Simulation summary

PET-OMAD-S (machine-learned potential) predicts that layered LiCoO2 [R-3m] has a lowest optical phonon frequency at Γ (imaginary shown as negative) of 246.3 cm⁻¹.
PBE+D3(BJ) predicts that Sn1 Te2 [P-3m1] has a lowest optical phonon frequency at Γ (imaginary shown as negative) of 107.7 cm⁻¹.
SevenNet-l3i5 (machine-learned potential) predicts that Ga2 Ni1 Ta1 [I4/mmm] has a lowest optical phonon frequency at Γ (imaginary shown as negative) of -153.5 cm⁻¹.
EAM (force field) predicts that Al1 Cu3 Ni1 [R3m] has a lowest optical phonon frequency at Γ (imaginary shown as negative) of 51.57 cm⁻¹.
GGA-PBEsol predicts that N7 Ti4 Zr3 [C2/m] has a lowest optical phonon frequency at Γ (imaginary shown as negative) of 138.6 cm⁻¹.
GGA-PBE predicts that O6 Pb2 Sn1 Ti1 [Amm2] has a lowest optical phonon frequency at Γ (imaginary shown as negative) of 34.04 cm⁻¹, a direction-averaged optical dielectric constant of 6.260 and a long-wavelength index of refraction (isotropic average) of 2.502.
GFN1-xTB (tight binding) predicts that CoNi4Si10 [R-3m] has a lowest optical phonon frequency at Γ (imaginary shown as negative) of -29.32 cm⁻¹.
PET-OMat-S (machine-learned potential) predicts that HfSi4C5 [P3m1] has a lowest optical phonon frequency at Γ (imaginary shown as negative) of 54.91 cm⁻¹.
MACE-MPA-0 (machine-learned potential) gives Al1 Ga2 O6 Sc1 [Cm] a lowest optical phonon frequency at Γ (imaginary shown as negative) of 91.68 cm⁻¹.
GGA-PBEsol gives CsSbP2 [Fd-3m] a lowest optical phonon frequency at Γ (imaginary shown as negative) of -140.4 cm⁻¹.
DFT-LDA gives As1 Nb1 [I4<sub>1</sub>md] a lowest optical phonon frequency at Γ (imaginary shown as negative) of 150.6 cm⁻¹.
MACE-MPA-0 (machine-learned potential) predicts that NbGa3 [I4/mmm] (at 15 GPa) has a lowest optical phonon frequency at Γ (imaginary shown as negative) of 115.6 cm⁻¹.
MACE-MPA-0 (machine-learned potential) gives GeHfCSn [P3m1] a lowest optical phonon frequency at Γ (imaginary shown as negative) of -45.32 cm⁻¹.
PET-MAD-S 1.6 (machine-learned potential) predicts that Al3 As5 Ga3 N1 [Pm] has a lowest optical phonon frequency at Γ (imaginary shown as negative) of 62.13 cm⁻¹.
EAM (force field) predicts that AgCuAl [P3m1] has a lowest optical phonon frequency at Γ (imaginary shown as negative) of 77.64 cm⁻¹.
DFT-LDA gives α-PbO (-1.5% biaxial strain in the (001) plane, other dimensions held) a lowest optical phonon frequency at Γ (imaginary shown as negative) of 89.09 cm⁻¹.